Calculated properties

Formula, Symmetry, Case, Functional, Remark, Result, experiment
Sr2Pt7In12, P-6, "(21-31) surface, slab: large", r2SCAN, -, r²SCAN adsorption energy of C 3.665 eV, -
lutetium oxysulfide (Lu₂O₂S), P3̄m1, -, HSE06, -, formation energy from the elements -3.3 eV/atom, -
BiInO2, Pnma, -, r2SCAN+rVV10, -, calculated E_g 0.0 eV, -
GaZr₃C(0 1 1) slab, Cmcm, -, r2SCAN, "on (011), with the saddle 0.98 eV below the gas", r2SCAN E_act for surface dissociation of H₂O (gas-phase initial state) 0.00 eV, -
InAg₂BSe₄, I4̄, -, "r2SCAN+rVV10, harmonic", -, "r2SCAN frequency of the lowest optical mode at Γ (negative values denote imaginary frequencies) 11 1/cm; max. phonon frequency at q = 0 (r2SCAN, without NAC) 539 1/cm; lowest wavenumber of the cell-doubling phonons calculated with r2SCAN (negative if imaginary) 21 1/cm; maximum phonon frequency (r2SCAN) 567 1/cm", -
MgHgS2, I-42d, (100) surface, r2SCAN, -, surface formation energy 0.5 J/m2, -
YBO3, Cmcm, (110) surface, "HSE06, as a correction to r2SCAN+rVV10", -, HSE06 depth of the valence band maximum below the vacuum level 7.21 eV; electron affinity χ of the lowest-energy surface calculated with HSE06 0.10 eV, -
wurtzite magnesium telluride, -, -, r2SCAN+rVV10, -, density ρ 3.77 g/cm³; cohesive energy (E_coh) 3.19 eV/atom, density 3.85 g/cm³ (wurtzite); MgTe (phase not stated): cohesive energy 571 kJ/mol (heats of formation)
Zr2WSi2, P4/mbm, -, r2SCAN, -, cell volume per atom 17 Å^3/atom, -
orthorhombic MgGeN2, Pna21, face: (1 0 0), a search for surface states (r2SCAN+rVV10), -, calculated total extent of surface states into the band gap 1.53 eV; calculated extent of occupied surface states into the band gap 0.85 eV; calculated extent of unoccupied surface states into the band gap 0.69 eV, -
Sn₃AgTi₅, P6₃/mcm, -, r2SCAN, -, shear modulus G 65 GPa; elastic modulus 165 GPa, -
Ir₄SrGe₆(1 1 0) slab, I4̄2m, -, r2SCAN, -, surface formation energy 1.3 J/m2, -